First-principles data

BN (F-43m, cubic), substitutional Cr impurity at the B site (CrB), charge +1, spin 1, about Td symmetry, nucleus: B with 4 N at 1.55 to 1.57 Å, 4.44 Å from the atom with the most spin, mean of 12 alike by r²SCAN on HSE06 geometries → boron-11 quadrupole coupling constant (QCC) -0.17 MHz, N↑ − N↓ in the atom's Voronoi cell 0.000 electrons